A Hf vacancy in Hf₂RuPdBi₂ in I-42d, No. 122 was studied in r²SCAN with HSE06 band edges (remark: further charges may be stable), where its unpaired electrons (charge 0) equals 0.00, its unpaired electrons (charge -1) equals 1, its unpaired electrons (charge -3) equals 1 and its unpaired electrons (charge -4) equals 0.00.

Within r²SCAN with HSE06 band edges, Ba-site K in BaTa₂O₆ (barium metatantalate) in P-31m, No. 162 is found to have a unpaired electrons (charge +1) of 0.00, a unpaired electrons (charge 0) of 1 and a unpaired electrons (charge -1) of 0.00.

A native Zn interstitial in CaZn₂As₂ in P-3m1, No. 164 was studied in r²SCAN with HSE06 band edges (remark: further charges may be stable), where its unpaired electrons (charge +2) equals 0.00, its unpaired electrons (charge +1) equals 1 and its unpaired electrons (charge 0) equals 0.00.

Within r²SCAN with HSE06 band edges, W on Ta's site in Ag7TaS6 in Pc (remark: further charges may be stable) is found to have a unpaired electrons (charge +1) of 0.00 and a unpaired electrons (charge 0) of 1.